{"formula": "CsCl-type NiAl", "case": "8 GPa", "xc": "r2SCAN+rVV10", "electronic density of states near the Fermi level (within about 0.2 eV) [states/eV per atom]": 0.380, "mean magnitude of the group velocity on the Fermi surface [10⁵ m/s]": 7.798, "polarization-averaged intraband plasma energy [eV]": 7.502, "bulk resistivity × MFP, directional mean [10⁻¹⁶ Ω m²]": 7.120}
{"formula": "CsCl-type InBi", "xc": "PW91", "electronic density of states near the Fermi level (within about 0.2 eV) [states/eV per atom]": 0.620, "mean magnitude of the group velocity on the Fermi surface [10⁵ m/s]": 10.93}
{"formula": "Au2CuInSn", "sg": "P3m1", "case": "-4.5% biaxial strain in the (11-20) plane, other dimensions held", "xc": "PBE", "electronic density of states near the Fermi level (within about 0.2 eV) [states/eV per atom]": 0.293, "strain energy per atom [meV atom⁻¹]": 48.92, "average in-plane normal stress (+ tensile, − compressive) [GPa]": -9.646}
{"formula": "NbWCN", "sg": "Pmm2", "case": "(010) in-plane biaxial strain of -3%", "xc": "PBEsol", "electronic density of states near the Fermi level (within about 0.2 eV) [states/eV per atom]": 0.119, "strain energy per atom [meV atom⁻¹]": 51.40, "average in-plane normal stress (+ tensile, − compressive) [GPa]": -26.60}
{"formula": "Na2V2O3S3", "sg": "R3", "case": "constrained to the Na2Ta2O3S3 lattice", "xc": "PBE", "electronic density of states near the Fermi level (within about 0.2 eV) [states/eV per atom]": 0.545, "spin polarization near the Fermi level [%]": 52.72, "highest spin magnetic moment among all atomic sites [μB]": 1.161}
{"formula": "ordered Zr0.5Ti0.5Si", "sg": "Pmc2_1", "case": "-1% [001] uniaxial strain", "xc": "PBEsol", "electronic density of states near the Fermi level (within about 0.2 eV) [states/eV per atom]": 0.291, "strain energy per atom [meV atom⁻¹]": 0.879, "uniaxial tensile stress (negative in compression) [GPa]": -1.775}
{"formula": "HfTi2NbN4", "sg": "Pmm2", "case": "1.5 GPa", "xc": "r2SCAN+rVV10", "electronic density of states near the Fermi level (within about 0.2 eV) [states/eV per atom]": 0.383}
{"formula": "SnSi4C2Ge3", "sg": "Cm", "case": "-1% [001] uniaxial strain", "xc": "GFN1-xTB (tight binding)", "electronic density of states near the Fermi level (within about 0.2 eV) [states/eV per atom]": 0.028, "strain energy per atom [meV atom⁻¹]": 0.998, "uniaxial tensile stress (negative in compression) [GPa]": -1.742}